Calculated properties

2H-WSe2 (P63/mmc) with Br on 1% of the Se sites (3.2×10²⁰ cm⁻³), bulk layered crystal, periodic array of neutral dopants, at the undoped r2SCAN+rVV10 lattice, no spin-orbit coupling / LAK on r²SCAN+rVV10 geometries (remark: not checked against measurements) / Fermi energy measured from the bottom of the conduction band in the dopant-free host with as many added electrons and a uniform neutralizing background: 0.100 eV
Ta2N [P-3m1], free-standing 0.71 nm thick (10-10) film, 8 atomic layers, both faces Ta-terminated and cut 0.89 Å above the next Ta layer, 300 K, current along [0001] / RPBE on rescaled r²SCAN geometries (remark: not checked against measurements; functionals differ widely on its moments) / ballistic-limit G/W (chemical potential shift Δμ = -0.2 eV): 6.44 G₀/nm / ballistic-limit G/W (chemical potential shift Δμ = -0.1 eV): 7.45 G₀/nm / ballistic-limit G/W (chemical potential shift Δμ = +0.1 eV): 6.01 G₀/nm / ballistic-limit G/W (chemical potential shift Δμ = +0.2 eV): 6.35 G₀/nm
a Ga dangling bond (backed by three N) near the interface of SiO2 on the polar faces of GaN, 0.7 Å into the GaN from interface 1, the Ga face, (0001), of GaN against SiO2, total charge 0, reaction: among the atoms of Ga-H + H′2, a step that breaks Ga-O, Ga-H and H-H and forms Ga-H and H-H / r2SCAN meta-GGA (remark: one path at one site in one model; a more direct path may be much lower; the products have a lower arrangement; not checked against measurements) / barrier height for the reverse reaction: 0.24 eV
gas-phase Si2H6 activation by MoI4 through oxidative addition to yield Mo(SiH3)2I4 / PW6B95-D3(BJ) on a saddle from the learned potential OrbMol-v2 (remark: not checked against measurements; DFT didn't confirm this saddle) / electronic energy of the transition state for step 2 of 2 on the singlet pathway relative to the separated reactants: 63.5 kJ mol⁻¹
transition state of the gas-phase protolysis Ru(CH3)Cp(CO)2 + HCOOH → Ru(HCOO)Cp(CO)2 + CH4, step 1 of the 2-step path with 2S+1 = 1 / ωB97X-D3(BJ) / imaginary frequency ν‡ (absolute value): 781 cm-1 / bond length d_Ru–H of the additional bond between the two reacting species: 1.98 angstrom / Ru–H Mayer BO (additional inter-reactant bond): 0.17 / Hirshfeld fragment charge (first reactant): 0.48 e
rocksalt Al0.67Sc0.33N co-doped with 8.33% Hf on the cation sublattice and 8.33% C on the anion sublattice, zero pressure, one Al28Sc16Hf4C4N44 SQS / DFT-LDA (remark: the same calculation in HSE06 missed its lab check) / computed band gap (counting any defect levels): 0.45 eV
elemental silicon, In_Si–Ni_i pair, most favourable atomic arrangement for each defect charge / HSE06 hybrid DFT / relaxation volume in charge state +1 with the Fermi level at the valence band maximum: 17.3 Å³ / relaxation volume at charge +1, Fermi level at the bottom of the conduction band: 14.5 Å³ / lowest (most negative or least positive) strain derivative of the formation energy among defect orientations, (001) biaxial tension, charge state +1, Fermi level at the valence band maximum: -175 meV/% / max. slope of formation energy vs. (001) biaxial tensile strain across orientational variants of the defect, q = +1, E_F = VBM: -49 meV/% / strain sensitivity of the defect formation energy under [110] uniaxial tensile stress, signed minimum over orientations (q = +1, Fermi level at VBM): -108 meV/% / formation energy change per unit tensile strain under [110] uniaxial stress, highest value over orientations, q = +1, E_F at the valence band maximum: 62 meV/%
non-crystalline Ga-Zn oxide of metal composition Ga:Zn = 2:1, O atom (bonded to 2 Ga and 1 Zn; 2.99 Å from the defect) at an O vacancy holding two H (charge 0; as two H on metals; the missing O was bonded to 3 Ga; nearest metals Ga at 1.8 Å, Ga at 2.1 Å, Ga at 2.2 Å, Zn at 3.4 Å and Ga at 3.5 Å) / LAK on r²SCAN geometries (remark: such values missed their lab check; a learned potential made the glass) / ¹⁷O QCC (C_Q): 4.44 MHz
Mo3Al [Pm-3n, no. 223], point defect Y_Al / r2SCAN meta-GGA / Y Bader charge: 1.21 e / μ(Y): 0 μ_B / V_rel: 11.4 Å³ / shortest Y-Mo interatomic distance: 2.85 angstrom
activated complex through which WH2Br3 and AlH3 exchange ligands in the gas phase to form WH3Br2 and AlH2Br, S = 1/2 pathway / ωB97X-D3(BJ) / r_Al–Br (forming bond): 2.86 angstrom / Mayer bond order between the bond-forming Al and Br atoms: 0.24
cubic diamond (carbon), Be_C–C_i pair, charge -1, spin 1/2, about C1 symmetry, nucleus: C with 2 C at 1.25 to 1.34 Å and 1 Be at 1.59 Å, part of the defect and with the most spin / DD-PBE0 on HSE06 geometries (remark: this charge is never the stable one) / ¹³C isotropic hyperfine parameter a_iso: 132 MHz / dipolar ¹³C hyperfine coupling constant T (A∥ = a_iso + 2T): 71.2 MHz / site spin magnetisation (Voronoi-cell integration): 0.622 electrons
ruthenia [P4_2/mnm, no. 136], diffusion of interstitial P, easiest diffusion direction, lying in (001) / r²SCAN+rVV10 + harmonic transition-state theory on rescaled r²SCAN geometries and vibrations (remark: not checked against measurements; run without spin, though r2SCAN would give the crystal moments; one saddle of the network is mostly a move of host atoms, with an assumed prefactor; a lower path may have been missed; most of the impurity would be trapped at vacancies, so a measured diffusivity would be lower) / common logarithm of the diffusion constant in m² s⁻¹ at 100 °C: -30.7 / common logarithm of the diffusion constant in m² s⁻¹ at 400 °C: -20.1 / common logarithm of the diffusion constant in m² s⁻¹ at 800 °C: -15.1 / Arrhenius activation energy E_a of diffusion at 400 °C: 1.77 eV / common logarithm of the diffusion frequency factor D₀ in m²/s at 400 °C: -6.8
hexagonal boron nitride, Be_B–C_N pair, at the measured lattice, charge 0, spin 1, about C2v symmetry, nucleus: N with 2 B at 1.41 to 1.42 Å and 1 Be at 1.51 Å, 2.75 Å from the atom with the most spin, mean of 2 alike / HSE06 hybrid DFT (remark: the ground state is unsure) / a_iso(¹⁴N): 3.51 MHz / dipolar hyperfine coupling T of ¹⁴N (A∥ = A_iso + 2T): 1.24 MHz / quadrupolar coupling constant C_Q for nitrogen-14: -1.70 MHz / electric field gradient asymmetry parameter: 0.07 / site spin magnetisation (Voronoi-cell integration): 0.041 electrons / s contribution to the site's PAW-sphere spin magnetisation: 0.003 electrons
a-InGaZnO (In:Ga:Zn = 10:1:1), O atom (bonded to 3 In and 1 Zn; 2.58 Å from the defect) at an O vacancy with one H 2.1 Å away (charge -1; as H on metal; the missing O was bonded to 3 In and 1 Zn; the metals nearest to the vacant site are In at 1.6 Å, In at 1.8 Å, Zn at 2.4 Å, In at 2.8 Å and In at 3.5 Å) / r2SCAN meta-GGA (remark: such values missed their lab check; a learned potential made the glass; it may ionize in a larger cell; metals trap two of the electrons, and in HSE06 such forms are almost never as stable as charge +1) / ¹⁷O QCC (C_Q): -2.78 MHz / quadrupolar asymmetry parameter η_Q: 0.81
β-gallium sesquioxide, Fe_Ga–In_Ga pair, charge +1, spin 2, on the Ga site with 6 O at a mean 2.00 Å and the Ga site with 6 O at a mean 2.00 Å, about C1 symmetry, nucleus: Ga with 4 O at 1.82 to 1.89 Å, 3.39 Å from the atom with the most spin / DD-PBE0 on HSE06 geometries (remark: the ground state is unsure) / ⁶⁹Ga quadrupole coupling constant: 23.6 MHz / site spin magnetisation (Voronoi-cell integration): 0.005 electrons
bare GaAs(001)-c(4×4)α, reaction GaCl3(g) → GaCl2* + Cl* (dissociative adsorption; GaCl2 goes to the As atom and Cl to the Ga atom) at the two atoms of one dimer (bare Ga and bare As), mid-block dimer, 1.28 nm² periodic cell / HSE06-D3(BJ)//r²SCAN+rVV10 (remark: r2SCAN+rVV10 missed its lab check on barriers) / surface reaction barrier from the adsorbed reactant, E_act: 0.44 eV / transition state energy with respect to the isolated reactants: -1.16 eV / activation energy for the back reaction: 0.11 eV
alpha-quartz SiO2 [P3221], S on O's site next to Zr on Si's site, in its lowest form at each charge / HSE06 hybrid DFT (remark: the supercell may bias an open shell's anisotropy; not checked against measurements) / ΔE^f (q = +1, E_F = E_v, hydrostatic, ΔV/V_0 = -1.5%): 76 meV / ΔE^f (q = +1, E_F = E_v, hydrostatic, ΔV/V_0 = +1.5%): -62 meV / formation enthalpy change of the defect in charge state +1 with -2% equibiaxial strain in the (001) plane, Fermi energy at the valence-band edge: 200 meV / formation enthalpy change of the defect in charge state +1 with +2% equibiaxial strain in the (001) plane, Fermi energy at the valence-band edge: -112 meV / formation enthalpy change of the defect in charge state +1 with uniaxial loading along [100] to -1% strain, preferred orientation, Fermi energy at the valence-band edge: -40 meV / formation enthalpy change of the defect in charge state +1 with uniaxial loading along [100] to +1% strain, preferred orientation, Fermi energy at the valence-band edge: -74 meV
reaction Hf(CH3O)(MeCp)(CH3)* → Hf(CH3O)(CH3)* + (MeCp)* on Si-terminated HfSi(210) (axes b < c < a) / harmonic transition-state theory on r²SCAN+rVV10//rev-vdW-DF2 (remark: the same calculation in rev-vdW-DF2 missed its lab check on barriers; the barrier may be too low, as DFT didn't follow the whole path; a much lower path may exist) / base-10 logarithm of the forward reaction rate constant in s⁻¹ at 200 °C: -9.0 / base-10 logarithm of the forward reaction rate constant in s⁻¹ at 300 °C: -5.1 / base-10 logarithm of the forward reaction rate constant in s⁻¹ at 400 °C: -2.3 / log₁₀(k_−1/s⁻¹), reverse step, per site with θ = 1 for each reacting adsorbate, T = 300 °C: 5.2
3-atom Co cluster on TiN(111) capped by 1 ML NH occupying the N sites of the following layer, best structure from the search, no reaction with the substrate / r²SCAN+rVV10 (remark: this method missed its lab check; rests on an intact structure that is metastable against reacting with the surface; an idealized termination) / mean adsorption energy per atom relative to free atoms (positive = exothermic): 3.37 eV
monoclinic hafnium(IV) oxide [P2_1/c, no. 14], S_O–S_O pair, charge -1, spin 1/2, on the O site with 3 Hf at a mean 2.08 Å and the O site with 3 Hf at a mean 2.08 Å, about C1 symmetry, nucleus: Hf with 7 O at 2.07 to 2.29 Å, 3.09 Å from the atom with the most spin / DD-PBE0 on HSE06 geometries / site spin magnetisation (Voronoi-cell integration): 0.197 electrons
magnesium monoxide, point defect C_O, overall spin moment 1 μB when the defect charge is +3, 2 μB when it is +2, metastable arrangement when it is +2 / HSE06 + one-dimensional multiphonon theory (remark: it has rearranged away from the named sites; one charge is never the lowest (negative U); a lower electronic state was found; from an extrapolated curve; such values missed their lab check badly, and real capture can be far faster) / electron capture cross section by direct multiphonon emission at room temperature for the defect in charge state +3: 2.9e-14 cm² / electron capture cross section by direct multiphonon emission at 150 K for the defect in charge state +3: 2.5e-14 cm² / electron capture cross section by direct multiphonon emission at 450 K for the defect in charge state +3: 4.3e-14 cm² / direct multiphonon electron capture coefficient at room temperature for the defect in charge state +3: 5.7e-07 cm³/s / apparent activation energy for thermally activated electron capture, from σ_n(T) near 300 K, capture at charge +3: 0.02 eV
aluminium arsenide, v_Al–v_As pair, charge 0, atom: As with 4 Al at 2.41 to 2.51 Å, 4.0 Å from the defect / r2SCAN meta-GGA / net Bader charge on As in the ground state: -2.00 e / As Bader charge variation ΔQ with respect to the perfect lattice: -0.01 e
tetragonal (P42/nmc) ZrO2 with Al on 3.12% of the cation sites and H on 1.56% of the anion sites, stress-free, one quasi-random Zr31AlO63H cell / r2SCAN meta-GGA (remark: not checked against measurements) / one third of the trace of the optical dielectric tensor: 5.04
gas-phase dissociative electron attachment e⁻ + TeMePh → TeMe⁻ + Ph / r²SCAN-D4//ωB97X-D3(BJ) (remark: not checked against measurements) / thermochemical reaction threshold ΔE(0 K): 0.88 eV
low-k OSG hydrolysis in water with H3PO4 assisting (cluster Si(CH3)(OH)2-OH, Si-O bond broken), extra explicit waters: 3, etchant: 1 M, mechanism: associative / PBE0-D3(BJ)/SMD//B3LYP-D4 (remark: this method missed its lab check) / free energy of the pre-reaction complex with respect to the isolated reactants at 25 °C: 11.9 kJ mol⁻¹ / Gibbs free energy of the intermediate (adduct) relative to the separated reactants at 25 °C: 79.1 kJ mol⁻¹ / ΔG‡ of TS2 (Si–O scission with 2 H transfers, 25 °C) measured from the separated reactants: 78.9 kJ mol⁻¹ / ΔG of the product complex vs. separated reactants (25 °C): 12.2 kJ mol⁻¹
vacancy-compensated Mg-doped Hf0.5Zr0.5O2 (monoclinic, P21/c) with 6.25% Mg on cation sites and 3.12% vacancies on O sites, film constrained in plane to the (001) net of the polar phase, biaxially strained by +2%, own lowest-energy orientation, alloy modeled by one Hf15Zr15Mg2O62 SQS / r2SCAN meta-GGA (remark: not checked against measurements) / energy relative to the polar orthorhombic Pca2_1 film: -86.7 meV per formula unit
reaction Zr(cyclo[C(CH2)CHCHCHCH])* → Zr* + cyclo[C(CH2)CHCHCHCH]* on Si-terminated ZrSi2(021) (axes c < a < b) / harmonic transition-state theory on optB88-vdW//rev-vdW-DF2 (remark: the same calculation in rev-vdW-DF2 missed its lab check on barriers; a much lower path may exist) / base-10 logarithm of the forward reaction rate constant in s⁻¹ at 200 °C: -11.9 / base-10 logarithm of the forward reaction rate constant in s⁻¹ at 300 °C: -7.5 / base-10 logarithm of the forward reaction rate constant in s⁻¹ at 400 °C: -4.4 / log₁₀(k_−1/s⁻¹), reverse step, per site with θ = 1 for each reacting adsorbate, T = 300 °C: 5.6
rutile tin(IV) oxide, point defect S_O, net spin moment: 1 μB for charge +5, 0 μB for charge +4 / r2SCAN meta-GGA (remark: one charge is never the lowest (negative U); the same atoms are lower as another defect; it has rearranged away from the named sites; an unsure charge correction; one charge would lose its carrier to a band; such values missed their lab check) / effective phonon frequency ħΩ for charge state +5 in the +5/+4 configuration coordinate diagram: 17 meV / reorganization energy in charge state +4, from the optimized geometry of charge state +5: 1.40 eV / electron–phonon coupling strength (Huang–Rhys factor) in charge state +4, from the geometry of charge state +5: 64 / effective phonon frequency ħΩ for charge state +4 in the +5/+4 configuration coordinate diagram: 18 meV
non-polar orthorhombic (Pbcn) HfO2 with Ti on 6.25% of the cation sites, clamped to the polar phase's (001) plane at +2% biaxial strain, in its own lowest orientation, one quasi-random Hf30Ti2O64 cell / DFT-LDA (remark: not checked against measurements) / energy relative to the polar orthorhombic Pca2_1 film: 156.3 meV per formula unit
monoclinic ZrO2 [P21/c], Sc on Zr's site, charge 0, spin 1/2, about C1 symmetry, nucleus: Zr with 7 O at 2.05 to 2.26 Å, 2.26 Å from the atom with the most spin / PBEsol on HSE06 geometries (remark: a lower, rearranged state exists; the isotropic part is numerically unsure by about 3 MHz; the isotropic part lacks core polarization) / isotropic ⁹¹Zr HFCC: 6.33 MHz
reaction CH3OH* → CH3* + OH* on Rh(111) precovered with 1.3 hfac per nm², 1.57 nm² cell, hfac: hexafluoroacetylacetonate / harmonic transition-state theory on optB88-vdW//rev-vdW-DF2 (remark: the same calculation in rev-vdW-DF2 missed its lab check on clean surfaces' barriers; the barrier may be too high, as the path starts above the reactants' lowest state) / base-10 logarithm of the forward reaction rate constant in s⁻¹ at 200 °C: -8.5 / base-10 logarithm of the forward reaction rate constant in s⁻¹ at 300 °C: -4.6 / base-10 logarithm of the forward reaction rate constant in s⁻¹ at 400 °C: -1.9 / log₁₀(k_−1/s⁻¹), reverse step, per site with θ = 1 for each reacting adsorbate, T = 300 °C: -4.5 / log10 of the unblocked reaction probability per gas-surface encounter at 300 °C (no blocking by the layer): -11.3
six-coordinate site of α-AlF3(01-12), ligand transfer F* + SOCl2 → Cl* + SOFCl, which hands Cl to a top Al atom (originally bonded to 6 F), lateral cell area of 1.92 nm² / HSE06-D3(BJ)//r²SCAN+rVV10 (remark: not checked against measurements) / binding energy of the reactant on the surface before reaction (negative if bound): -1.47 eV / reaction energy ΔE = E(separated products) − E(separated reactants): 0.23 eV / energy of the adsorbed products relative to the separated reactants, before desorption: -0.65 eV / product desorption energy: 0.88 eV